Computed values

HISS gives MgTi2W (P4/mmm, No. 123) a K_0 of 109 GPa.
MACE-MPA-0 (machine-learned potential) predicts that Ta2GeP (Pc, No. 7) has a K_0 of 176 GPa.
PET-OMAD-S (machine-learned potential) gives ordered TiPdIn0.5Ga0.5 (P-6m2, No. 187) a K_0 of 139 GPa.
PET-OMAD-S (machine-learned potential) predicts that RuRh3 (Pm-3m, No. 221) has a K_0 of 288 GPa.
PBEsol gives Fr2SbIBr4 (I4mm, No. 107) a K_0 of 9 GPa.
rVV10 gives SnHfTa2S8 (P2/m, No. 10) a K_0 of 40 GPa.
MACE-MPA-0 (machine-learned potential) gives Rh2ZnGe (P4/mmm, No. 123) a K_0 of 176 GPa.
PBEsol predicts that Zr2Ti2Ru (R-3m, No. 166) has a K_0 of 134 GPa.
PBEsol predicts that Ba2AlNbO6 (P4/mmm, No. 123) has a K_0 of 169 GPa.
PBEsol predicts that CdIn2Se2Te2 (C2, No. 5) has a K_0 of 28 GPa.
PET-OMAD-S (machine-learned potential) predicts that Y2PdSi (Amm2, No. 38) has a K_0 of 84 GPa.
HISS gives WRuNi2 (P4/mmm) a K_0 of 312 GPa.
PBEsol predicts that MgZrCu4 (F-43m, No. 216) has a K_0 of 131 GPa.
PET-OMAD-S (machine-learned potential) gives ordered Cd0.2Hg0.2Zn0.6Se (R3m, No. 160) a K_0 of 56 GPa.
PBEsol predicts that Ba2Al4Si3As (P-4m2, No. 115) has a K_0 of 63 GPa.
Stillinger-Weber (force field) predicts that HgZnSe2 (Pna21) has a K_0 of 58 GPa.
PBEsol gives PtPd5 (Cmmm, No. 65) a K_0 of 219 GPa.
PBEsol predicts that AgAlSiS4 (I-4, No. 82) has a K_0 of 43 GPa.
PBEsol predicts that ordered Sc2CS0.5Se0.5 (P-6m2, No. 187) has a K_0 of 130 GPa.
PBEsol gives orthorhombic Cu2GeSe3 (Imm2, No. 44) a K_0 of 71 GPa.
MACE-MPA-0 (machine-learned potential) predicts that ordered Tl2Sb0.5As0.5Bi (I-4, No. 82) has a K_0 of 30 GPa.
PET-OMat-S (machine-learned potential) gives HfRhPtMg (I-4m2) a K_0 of 159 GPa.
PET-OMat-S (machine-learned potential) predicts that ordered Pd3Te1.5Se0.5 (R3, No. 146) has a K_0 of 82 GPa.
PBEsol predicts that NaMg2InSe3S (Cm, No. 8) has a K_0 of 40 GPa.